Task: estimate the r2SCAN+rVV10 result for a neutral Sn antisite on the Mn site (SnMn) (site 1 of 2) in magnesium manganese tin oxide (MgMn2SnO6) (space group R3) (relative to the pure elements, supercell of 40 atoms).
Answer: E_form 0.99 eV

Q: What does DFT-HSE06 give for a neutral Rh antisite on the Ni site (RhNi) in Ta-Rh-Ni compound TaRhNi4 (space group F-43m) (relative to the pure elements, supercell of 24 atoms) (remark: doubtful: it includes the strain energy of another functional's geometry)?
A: The E_form is 0.06 eV.

Q: What does r2SCAN+SOC give for a neutral Y antisite on the Ag site (YAg) in Y-Pd-Au-Ag compound YPdAuAg (space group I-4m2) (relative to the pure elements, supercell of 32 atoms) (remark: doubtful: it includes the strain energy of another functional's geometry)?
A: The E_form is 0.42 eV.

Q: What does DFT-r2SCAN give for a neutral Zr antisite on the vanadium site (Zr_V) in zirconium vanadium carbide (Zr3V2C5) (space group C2/m) (relative to the pure elements, supercell of 30 atoms)?
A: The E_form is -1.14 eV.

Task: estimate the PET-OMAD-S (machine-learned potential) result for a neutral Na interstitial (Na_i) in sodium ruthenium bismuth oxide (NaRuBi2O6) (space group R3) (relative to the pure elements, supercell of 30 atoms).
Answer: E_form -0.19 eV

Task: estimate the vdW-DF-cx result for a neutral As antisite on the B site (AsB) (site 1 of 2) in As3B2In2P (space group Cm) (relative to the pure elements, supercell of 32 atoms) (remark: doubtful: it includes the strain energy of another functional's geometry).
Answer: E_form 0.43 eV

Q: What does DFT-PBEsol give for a neutral Te vacancy (VTe) (site 4 of 4) in ordered Cd0.75Zn0.25Te (space group Pmc2_1) (relative to the pure elements, supercell of 32 atoms)?
A: The E_form is 2.66 eV.

Task: estimate the DFT-PBEsol result for a neutral Ta-on-Fe antisite in Ti2TaFe (space group P4/mmm) (32-atom cell, from the pure elements).
Answer: E_form 2.03 eV

Task: estimate the DFT-HSE06 result for a neutral Ti-on-S antisite (3-fold site) in a sheet of TiS3 (32-atom cell, Ti-rich).
Answer: E_form -1.74 eV

Q: What does WC give for a neutral In vacancy (VIn) (site 1 of 2) in ordered In0.75Ga0.25P (space group P-4m2) (relative to the pure elements, supercell of 32 atoms) (remark: doubtful: it includes the strain energy of another functional's geometry)?
A: The E_form is 4.24 eV.

Task: estimate the PBEsol+D3(BJ) result for a neutral Ga vacancy (VGa) (site 1 of 6) in indium gallium antimonide (InGa6Sb7) (space group P1) (relative to the pure elements, supercell of 28 atoms) (remark: doubtful: it includes the strain energy of another functional's geometry).
Answer: E_form 2.08 eV

Q: What does DFT-PBEsol give for a neutral Si vacancy (VSi) in SeSiY2 (space group P4/mmm) (relative to the pure elements, supercell of 32 atoms)?
A: The E_form is 1.74 eV.

Q: What does rVV10 give for a neutral Te interstitial (Te_i) in S6Sn3Te2Ti (space group P3m1) (relative to the pure elements, supercell of 36 atoms) (remark: doubtful: the cells may differ in a second way, such as a distortion that only some of them made, so their differences needn't come from the stated change)?
A: The E_form is 1.64 eV.

Task: estimate the DFT-PBEsol result for a neutral O vacancy (VO) (3-fold site) in lanthanum bismuth aluminum oxide (LaBi2AlO6) (space group R3) (relative to the pure elements, supercell of 30 atoms).
Answer: E_form 3.74 eV

Task: estimate the DFT-HSE06 result for a neutral Sn interstitial in Ba2TiSnO6 (space group Amm2) (30-atom cell, from the pure elements) (remark: doubtful: it includes the strain energy of another functional's geometry).
Answer: E_form 9.78 eV

Task: estimate the DFT-r2SCAN result for a neutral Pt vacancy (VPt) (site 3 of 4) in ordered PtS0.5Se1.25Te0.25 (space group P3m1) (relative to the pure elements, supercell of 36 atoms) (remark: doubtful: it includes the strain energy of another functional's geometry).
Answer: E_form 3.51 eV

Q: What does PET-OMat-S (machine-learned potential) give for a neutral Sn vacancy (VSn) in PSnTe2Y4 (space group P2/m) (relative to the pure elements, supercell of 32 atoms)?
A: The E_form is 2.13 eV.

Task: estimate the DFT-r2SCAN result for a neutral Hf vacancy (VHf) (site 3 of 3) in ordered Hf2.5Ti0.5CN2 (space group P-3m1) (relative to the pure elements, supercell of 36 atoms).
Answer: E_form 1.70 eV

Task: estimate the DFT-PBEsol result for a neutral Ta vacancy in ZrTi2TaGe2 (space group P4mm) (24-atom cell, from the pure elements).
Answer: E_form 3.00 eV

Task: estimate the DFT-HSE06 result for a neutral Al-on-In antisite in In2GaAl2N5 (space group I-4m2) (50-atom cell, from the pure elements) (remark: doubtful: it includes the strain energy of another functional's geometry).
Answer: E_form -3.15 eV

Task: estimate the PET-MAD-S 1.6 (machine-learned potential) result for a neutral Si vacancy (next to 4 Mo, 5 Si and 1 W) in NbWMo2Si8 (space group I4/mmm) (24-atom cell, from the pure elements).
Answer: E_form 2.48 eV

Q: What does DFT-r2SCAN give for a neutral vanadium vacancy (Vac_V) (site 1 of 3) in hafnium tantalum vanadium carbide (HfTa2V3C6) (space group P4mm) (relative to the pure elements, supercell of 48 atoms)?
A: The E_form is 3.81 eV.

Q: What does r2SCAN+SOC give for a neutral Mo vacancy (VMo) in molybdenum ruthenium silicide (MoRu2Si) (space group P4/mmm) (relative to the pure elements, supercell of 32 atoms)?
A: The E_form is 2.87 eV.

Q: What does DFT-PBEsol give for a neutral Mg antisite on the Cu site (MgCu) in Mg-Y-Cu compound Mg3Y2Cu (space group R-3m) (relative to the pure elements, supercell of 24 atoms)?
A: The E_form is -0.08 eV.

Task: estimate the DFT-HSE06 result for a neutral As interstitial in InGa5P5As (space group Cm) (36-atom cell, from the pure elements) (remark: doubtful: it includes the strain energy of another functional's geometry).
Answer: E_form 3.50 eV

Task: estimate the DFT-HSE06 result for a neutral Te antisite on the Se site (TeSe) (site 2 of 2) in Se5TeZn6 (space group P31m) (relative to the pure elements, supercell of 36 atoms) (remark: doubtful: it includes the strain energy of another functional's geometry).
Answer: E_form 0.79 eV

Q: What does PET-MAD-S 1.6 (machine-learned potential) give for a neutral W antisite on the Al site (WAl) in tungsten aluminum nitride (W5AlN6) (space group P3m1) (relative to the pure elements, supercell of 48 atoms)?
A: The E_form is 3.22 eV.

Task: estimate the r2SCAN+rVV10 result for a neutral Cd vacancy (VCd) (next to 1 S and 3 Se) in ordered Mg0.5Cd0.5S0.5Se0.5 (space group Pm) (relative to the pure elements, supercell of 32 atoms) (remark: doubtful: it includes the strain energy of another functional's geometry).
Answer: E_form 3.98 eV

Q: What does DFT-r2SCAN give for a neutral In antisite on the Pd site (InPd) (site 2 of 2) in Pd-Au-In compound Pd4AuIn3 (space group P4/mmm) (relative to the pure elements, supercell of 32 atoms)?
A: The E_form is 1.31 eV.

Q: What does DFT-HSE06 give for neutral C at an interstitial site (C_i) in Po (space group R-3m) (relative to the pure elements, supercell of 32 atoms) (remark: doubtful: it includes the strain energy of another functional's geometry)?
A: The E_form is 5.80 eV.

Q: What does r2SCAN+D3(BJ) give for a neutral Ag vacancy in SrYAgSe3 (space group C2/m) (36-atom cell, from the pure elements)?
A: The E_form is 0.62 eV.

Q: What does DFT-HSE06 give for a neutral Ga vacancy (next to 3 P and 1 Sb) in In4Ga2P3Sb3 (space group P1) (36-atom cell, from the pure elements) (remark: doubtful: it includes the strain energy of another functional's geometry)?
A: The E_form is 2.42 eV.